First-principles data

[GGA-PBEsol] (1 1 0)-oriented PtHg surface (P4/mmm, #123), film 4.2 angstroms in thickness (remark: doubtful): density of states within about 0.2 eV of the Fermi energy = 0.525 states/eV per atom
[LDA] (0 0 1)-oriented Ca₃CrN₃ surface (Cmcm, #63), film 10.0 angstroms in thickness: density of states within about 0.2 eV of the Fermi energy = 0.353 states/eV per atom, spin polarization around the Fermi energy = 42.56 %, largest on-site spin moment = 0.816 Bohr magnetons
[SG4] (1 0 0)-oriented Sr₃Mg₂Zn₇ surface (C2/m, #12), film 14.0 angstroms in thickness: density of states within about 0.2 eV of the Fermi energy = 0.597 states/eV per atom
[BEEF-vdW] Mg₇Sn (I4/mmm, #139): density of states within about 0.2 eV of the Fermi energy = 0.373 states/eV per atom
[GGA-PBEsol] RuNi₂Cu (P6̄m2, #187): density of states within about 0.2 eV of the Fermi energy = 1.061 states/eV per atom, Fermi-surface average of vF = 3.221 10⁵ m/s, Voigt–Reuss–Hill shear modulus = 92.61 GPa, Hill Young's modulus EH = 245.2 GPa, C11 = 375.2 GPa, C12 = 176.3 GPa
[r²SCAN] V3B2 (P4/mbm), (101) surface, 7.9 Å film: density of states within about 0.2 eV of the Fermi energy = 0.561 states/eV per atom
[r²SCAN] (1 1 0)-oriented Mg₅Ni surface (P4/mmm, #123), film 8.8 angstroms in thickness: density of states within about 0.2 eV of the Fermi energy = 0.526 states/eV per atom
[r²SCAN] (1 0 0)-oriented HfPtPdCu surface (I4̄m2, #119), film 9.9 angstroms in thickness: density of states within about 0.2 eV of the Fermi energy = 0.648 states/eV per atom
[HSE] (112̄0)-oriented InAuCuBi surface (P3m1, #156), film 4.3 angstroms in thickness (remark: doubtful): density of states within about 0.2 eV of the Fermi energy = 0.468 states/eV per atom
[HSE] YPdAuAg (I4̄m2, #119): density of states within about 0.2 eV of the Fermi energy = 0.406 states/eV per atom, Fermi-surface average of vF = 5.724 10⁵ m/s
[r2SCAN+D3(BJ)] Ti2NbGe6 (C222), (001) surface, 20.2 Å film: density of states within about 0.2 eV of the Fermi energy = 0.510 states/eV per atom
[r²SCAN] (1 0 0)-oriented Fe₅Pt₅Pd₂ surface (C2/m, #12), film 12.1 angstroms in thickness: density of states within about 0.2 eV of the Fermi energy = 0.694 states/eV per atom, spin polarization around the Fermi energy = -45.68 %, largest on-site spin moment = 3.351 Bohr magnetons
[GGA-PBEsol] CaYPt2 (Fm-3m), (110) surface, 12.1 Å film (remark: doubtful): density of states within about 0.2 eV of the Fermi energy = 0.547 states/eV per atom
[r²SCAN] (0 0 1)-oriented Ca₄PdIn surface (C2/c, #15), film 5.6 angstroms in thickness: density of states within about 0.2 eV of the Fermi energy = 0.659 states/eV per atom
[HSE] (1 0 0)-oriented MgPd₈ surface (I4/mmm, #139), film 12.4 angstroms in thickness: density of states within about 0.2 eV of the Fermi energy = 0.854 states/eV per atom
[HISS+SOC] BaAgZn₂ (R3̄m, #166): density of states within about 0.2 eV of the Fermi energy = 0.496 states/eV per atom, Fermi-surface average of vF = 6.415 10⁵ m/s
[r²SCAN] (0 1 0)-oriented RhSn₄ surface (Ccce, #68), film 11.5 angstroms in thickness: density of states within about 0.2 eV of the Fermi energy = 0.430 states/eV per atom
[LDA] Sc5HfN4, (100) film, about 13 Å thick (on the ordered crystal's own axes), with Al for the outermost Sc: density of states within about 0.2 eV of the Fermi energy = 0.476 states/eV per atom
[HISS] ScPd₇Ga₂ (I4/mmm, #139): density of states within about 0.2 eV of the Fermi energy = 0.134 states/eV per atom
[HSE] (1 0 0)-oriented MgSc₂Au₂ surface (P4/mbm, #127), film 15.3 angstroms in thickness (remark: doubtful: the cells may differ in a second way, such as a distortion that only some of them made, so their differences needn't come from the stated change): density of states within about 0.2 eV of the Fermi energy = 0.528 states/eV per atom
[OFR2] Ta₄In (C2/m, #12): density of states within about 0.2 eV of the Fermi energy = 0.906 states/eV per atom
[GGA-PBEsol] (1 0 0)-oriented Hf₂Nb₂CN₂ surface (Imm2, #44), film 6.6 angstroms in thickness: density of states within about 0.2 eV of the Fermi energy = 0.531 states/eV per atom
[r2SCAN+rVV10] (1 0 1)-oriented Mg₄NiCu surface (P4/mcc, #124), film 4.0 angstroms in thickness (remark: doubtful): density of states within about 0.2 eV of the Fermi energy = 0.508 states/eV per atom
[GGA-PBEsol] (1 1 0)-oriented NiCuAl₂ surface (P4/mmm, #123), film 4.1 angstroms in thickness: density of states within about 0.2 eV of the Fermi energy = 0.339 states/eV per atom